DFT results

Calculations on an aluminum substitutional on silicon next to an arsenic substitutional on silicon (Al_Si–As_Si) in alpha-quartz SiO2 (charge +1, spin 1/2, about C1 symmetry, nucleus: O with 1 Si at 1.68 Å and 1 Al at 1.81 Å, with the most spin) with r²SCAN on HSE06 geometries (remark: HSE06, which gave the structure, may spread the hole too far; in a test radical the isotropic part was over 25% off the all-electron value) yield a ¹⁷O A_iso of -61.5 MHz and an anisotropic ¹⁷O hyperfine coupling constant b (A∥ = a + 2b) of -81.9 MHz.
With PBEsol on HSE06 geometries, we obtain for a titanium substitutional on silicon (Ti_Si) in orthorhombic Si2N2O (Cmc21) (charge -2, spin 1, about C1 symmetry, nucleus: O with 1 Si at 1.57 Å and 1 Ti at 1.91 Å, 1.91 Å from the atom with the most spin) (remark: this charge is never the stable one; the ground state is unsure) a ¹⁷O A_iso of 4.81 MHz, an anisotropic ¹⁷O hyperfine coupling constant b (A∥ = a + 2b) of 0.57 MHz, an eQV_zz/h at the ¹⁷O nucleus of -2.12 MHz and a N↑ − N↓ in the atom's Voronoi cell of 0.032 electrons.
Calculations on La on Zr's site in HfZrO4 (Pc) (polar orthorhombic phase, Hf and Zr in alternate (001) planes, charge +1, spin 1, about C1 symmetry, nucleus: O with 1 Zr at 2.02 Å, 1 Hf at 2.13 Å, 1 O at 2.31 Å and 1 La at 2.51 Å, 2.31 Å from the atom with the most spin) with hybrid DFT (HSE06) (remark: a lower, rearranged state exists; the defect's images may have set the spin's place) yield a ¹⁷O A_iso of -22.1 MHz, an anisotropic ¹⁷O hyperfine coupling constant b (A∥ = a + 2b) of -28.6 MHz, an eQV_zz/h at the ¹⁷O nucleus of -5.75 MHz, a nuclear quadrupole coupling asymmetry η of 0.53, a N↑ − N↓ in the atom's Voronoi cell of 0.351 electrons and a s-orbital spin population in the atom's PAW sphere of 0.008 electrons.
With hybrid DFT (HSE06), we obtain for a magnesium substitutional on indium next to an indium vacancy (Mg_In–V_In) in bixbyite In2O3 (Ia-3) (charge -1, spin 1/2, on the In site with 6 O at a mean 2.18 Å and the In site with 6 O at a mean 2.19 Å, about C1 symmetry, nucleus: O with 1 O at 1.31 Å and 2 In at 2.42 to 2.49 Å, 1.31 Å from the atom with the most spin) a ¹⁷O A_iso of -46.3 MHz, an anisotropic ¹⁷O hyperfine coupling constant b (A∥ = a + 2b) of -78.4 MHz, an eQV_zz/h at the ¹⁷O nucleus of -13.9 MHz, a nuclear quadrupole coupling asymmetry η of 0.86, a N↑ − N↓ in the atom's Voronoi cell of 0.445 electrons and a s-orbital spin population in the atom's PAW sphere of 0.008 electrons.
With hybrid DFT (HSE06), we obtain for a nitrogen substitutional on oxygen next to a silicon substitutional on hafnium (N_O–Si_Hf) in m-HfO2 (charge 0, spin 1/2, on the O site with 4 Hf at a mean 2.20 Å, about C1 symmetry, nucleus: O with 3 Hf at 2.04 to 2.12 Å, 3.16 Å from the atom with the most spin) (remark: this charge is never the stable one) a ¹⁷O A_iso of -2.88 MHz, an anisotropic ¹⁷O hyperfine coupling constant b (A∥ = a + 2b) of -2.31 MHz, an eQV_zz/h at the ¹⁷O nucleus of -0.70 MHz, a nuclear quadrupole coupling asymmetry η of 0.17, a N↑ − N↓ in the atom's Voronoi cell of 0.014 electrons and a Np↑ − Np↓ in the atom's PAW sphere of 0.010 electrons.
With DD-PBE0 on HSE06 geometries, we obtain for a carbon substitutional on aluminum next to an aluminum vacancy (C_Al–V_Al) in α-Al2O3 (R-3c) (charge +1, spin 3/2, about C1 symmetry, nucleus: O with 3 Al at 1.87 to 1.94 Å, 5.13 Å from the atom with the most spin, mean of 2 alike) (remark: a state with opposed spins is lower; the ground state is unsure) a ¹⁷O A_iso of -18.4 MHz, an anisotropic ¹⁷O hyperfine coupling constant b (A∥ = a + 2b) of -42.1 MHz, an eQV_zz/h at the ¹⁷O nucleus of -13.9 MHz and a N↑ − N↓ in the atom's Voronoi cell of 0.818 electrons.
With DD-PBE0 on HSE06 geometries, we obtain for Ru on Zn's site in wurtzite ZnO (P63mc) (charge +1, spin 5/2, about C3v symmetry, nucleus: O with 4 Zn at 1.95 to 1.97 Å, 4.98 Å from the atom with the most spin, mean of 9 alike) a ¹⁷O A_iso of -0.55 MHz, an anisotropic ¹⁷O hyperfine coupling constant b (A∥ = a + 2b) of -0.22 MHz, an eQV_zz/h at the ¹⁷O nucleus of -0.21 MHz and a N↑ − N↓ in the atom's Voronoi cell of 0.004 electrons.
With hybrid DFT (HSE06), we obtain for an aluminum substitutional on gallium next to a gallium vacancy (Al_Ga–V_Ga) in monoclinic ZnGaInO4 (P2/m) (Ga and Zn ordered in rows, charge -2, spin 1/2, about Cs symmetry, nucleus: O with 1 Al at 1.91 Å and 3 In at 2.21 to 2.24 Å, 2.61 Å from the atom with the most spin) a ¹⁷O A_iso of -5.43 MHz, an anisotropic ¹⁷O hyperfine coupling constant b (A∥ = a + 2b) of -7.13 MHz, an eQV_zz/h at the ¹⁷O nucleus of -0.99 MHz, a nuclear quadrupole coupling asymmetry η of 0.62, a N↑ − N↓ in the atom's Voronoi cell of 0.038 electrons and a s-orbital spin population in the atom's PAW sphere of 0.001 electrons.